DFT results

bare (001)-oriented monoclinic HfO₂ surface, ordered monolayer of the phosphonic acid C8H19O3P (R-PO(OH)2 → RPO3H* + H*, R = octyl, H* on a surface anion), 3.79 molecules per nm², 1 per cell / rev-vdW-DF2 (remark: this kind of calculation missed its lab check; such changes were mostly too negative) / ΔWF upon coating (vacuum-level offset, band bending not included): -1.53 eV
bare Cu(111), ordered monolayer of the thiol C8H18S (R-SH → RS* + ½ H2, R = octyl), 4.55 molecules per nm², 1 per cell / r2SCAN+rVV10 on rev-vdW-DF2 geometries (remark: this kind of calculation missed its lab check; without the metal adatoms that real thiolates bind; such changes were mostly too negative) / work function shift relative to the uncoated surface: -1.10 eV
hydroxylated α-Al₂O₃(0001) surface with 15.3 bridging OH groups per nm², ordered monolayer of the silanetriol C12H25F3O3Si (O-H* + R-Si(OH)3 → O-Si(OH)2R* + H2O, R = 12,12,12-trifluorododecyl), 3.41 molecules per nm², 2 per cell / optB88-vdW on rev-vdW-DF2 geometries (remark: this kind of calculation missed its lab check; such changes were mostly too negative; the silanes aren't cross-linked) / ΔWF upon coating (vacuum-level offset, band bending not included): 2.70 eV
clean tungsten (110) surface, ordered monolayer of the carboxylic acid C11H5F17O2 (R-COOH → RCOO* + ½ H2, R = 1H,1H,2H,2H-perfluorodecyl), 3.54 molecules per nm², 1 per cell / optB88-vdW on rev-vdW-DF2 geometries (remark: this kind of calculation missed its lab check; such changes were mostly too negative; noisy by about 0.05 eV; a carboxylate has bent over, and binds through its carbon too) / work function shift relative to the uncoated surface: 0.88 eV
clean molybdenum (110) surface, ordered monolayer of the thiol C12H10S (R-SH → RS* + ½ H2, R = biphenyl-4-yl), 3.58 molecules per nm², 1 per cell / r2SCAN+rVV10 on rev-vdW-DF2 geometries (remark: this kind of calculation missed its lab check; such changes were mostly too negative) / work function shift relative to the uncoated surface: -1.28 eV
TiO₂ (anatase, (101) surface, no adsorbates), ordered monolayer of the phosphonic acid C12H27O3P (R-PO(OH)2 → RPO3H* + H*, R = dodecyl, H* on a surface anion), 3.45 molecules per nm², 2 per cell / r2SCAN+rVV10 on rev-vdW-DF2 geometries (remark: this kind of calculation missed its lab check; such changes were mostly too negative) / ΔWF upon coating (vacuum-level offset, band bending not included): -1.30 eV
clean ruthenium (0001) surface, ordered monolayer of the carboxylic acid C3H6O2 (R-COOH → RCOO* + ½ H2, R = ethyl), 3.97 molecules per nm², 1 per cell / r2SCAN+rVV10 on rev-vdW-DF2 geometries (remark: this kind of calculation missed its lab check; such changes were mostly too negative) / work function shift relative to the uncoated surface: -1.68 eV